Simulation summary

Mn3Sn2 (space group Pnma), isolated Se impurity by DFT (r2SCAN) (remark: it replaces Sn) -> heat of solution at saturation 1.58 eV, change of volume 1.7 Å³ per solute atom